1. RhPdAs in P-62m: PBEsol ΔH_f -0.48 eV per atom
2. half-Heusler TiNiPb in F-43m: SCAN ΔH_f -0.43 eV per atom
3. MgCuSb2 in P4/nmm: OFR2 density of states within about 0.2 eV of the Fermi energy 0.425 states/eV per atom
4. Pb6SSe4Te in P3m1: PBEsol ΔH_f -0.51 eV per atom
5. CoPd4Al5 in P4/mmm: r2SCAN magnetic moment per atom 0.09 μB/atom
6. Al5Ga3N6Sb2 in Cm: HSE06 calculated E_g 0.00 eV
7. In2GaBNP3 in P1, -2% biaxial strain in the (010) plane: HSE06 average volume per atom 17.0 Å^3/atom
8. trimanganese silicide in Pm-3n, under an applied pressure of 6 GPa: HISS density of states within about 0.2 eV of the Fermi energy 0.333 states/eV per atom, electron spin polarization in an energy window around E_F -0.97 %, largest atomic spin magnetic moment 4.091 Bohr magnetons; vs experimental value: Mn3Si (Heusler type, Fm-3m) at ambient pressure: ordered moment = 2 μB (for Mn, Mn I site, approximate)
9. In3Al2N4As in Imm2: PBEsol average volume per atom 15.3 Å^3/atom
10. Sn13C in Imm2: PBEsol ΔH_f 0.22 eV per atom
11. InLuGe2O7 in C2/m: PBEsol m_e* 0.33 m_e
12. Cd4Zn3S2Se5 in R3m: PBEsol average volume per atom 19.9 Å^3/atom
13. LaHf in Pm-3m: vdW-DF3-opt2 C11 56.33 GPa, C12 61.64 GPa, C44 42.39 GPa
14. NbMn2Ga in Fm-3m, alternating spin-up and spin-down (001) planes: HSE06 magnetic moment per atom 0.43 μB/atom
15. Sr3NiN2O in P4/mmm, (001) in-plane biaxial strain of +1.5%: r2SCAN lattice strain perpendicular to the (001) planes -0.601 %
16. C4H4TlI3N2 in P-1, under uniaxial strain of -0.75% in the [010] direction: HSE06+D3(BJ) calculated E_g 2.89 eV
17. Pd7Al3 in C2/m, (010) in-plane biaxial strain of -1.6%: HSE06 average volume per atom 14.2 Å^3/atom
18. Hg2SiTe4 in I-42m: MACE-MPA-0 (machine-learned potential) C44 16.22 GPa, polycrystalline Poisson's ratio ν (Hill average) 0.205, longitudinal wave velocity of the polycrystalline aggregate 2.237 km s⁻¹, v_t (polycrystal) 1.363 km s⁻¹, Debye temperature from elastic constants 135.6 K
19. ZrTiTe4 in P2/m, +2.4% biaxial strain in the (100) plane, other dimensions held: r²SCAN+D3(BJ) (remark: doubtful: the average over energy may be far from the value at the Fermi level itself, and can even change the other way) density of states within about 0.2 eV of the Fermi energy 0.318 states/eV per atom
20. Mn4C in Pm-3m, cell parameters taken from Mn4N: HSE06 density of states within about 0.2 eV of the Fermi energy 0.538 states/eV per atom, electron spin polarization in an energy window around E_F -54.12 %, arithmetic mean of the Voigt and Reuss shear moduli 51.61 GPa, isotropic Young's modulus in the Voigt–Reuss–Hill (VRH) scheme 132.3 GPa, C11 135.2 GPa, C12 83.74 GPa
21. Hf4Ru2NiGa in R-3m: SevenNet-0 (machine-learned potential) (remark: without LO-TO splitting) highest optical phonon frequency at Γ 141 cm⁻¹
22. Au3AgSn4 in R3: PBEsol calculated E_g 0.00 eV
23. ScPtNiCu in Pmmm: PBEsol+DMFT largest long-lived d-shell local moment in the paramagnetic state 0.027 Bohr magnetons, largest instantaneous d-shell magnetic moment 0.983 Bohr magnetons, quasiparticle mass enhancement factor m*/m_b 1.099
24. C6H6BIO2 in P-1: r2SCAN (remark: doubtful: it includes the strain energy of another functional's geometry) ΔH_f -0.47 eV per atom
25. Na3Ag3As2 in R-3m, under uniaxial strain of +1.2% in the [1-100] direction: PET-OMAD-S (machine-learned potential) average volume per atom 22.7 Å^3/atom
26. Mg4ZnSeTe4 in I-4m2: PBEsol hole effective mass (harmonic mean over directions) 0.414 m_e, arithmetic mean of the Voigt and Reuss shear moduli 13.83 GPa, isotropic Young's modulus in the Voigt–Reuss–Hill (VRH) scheme 37.28 GPa, C11 64.49 GPa, C12 23.26 GPa
27. Hf5TaVC3 in P3m1: vdW-DF2 magnetic moment per atom 0.09 μB/atom
28. yttrium monotelluride in P6_3/mmc: mTASK (remark: doubtful) density of states within about 0.2 eV of the Fermi energy 0.346 states/eV per atom
29. Cd5SnS5Se in Cm: HSE06@PBE calculated E_g 1.84 eV
30. Ti6CO2 in P-31m: HISS average volume per atom 12.1 Å^3/atom
31. nickel(II) oxide in I4/m: BLYP calculated E_g 0.00 eV; vs experimental value: NiO (phase not stated): band gap = 4.0 eV (charge-transfer gap)
32. Hg2SnS2Te in I4/mmm: rMS-RPBEl average volume per atom 25.4 Å^3/atom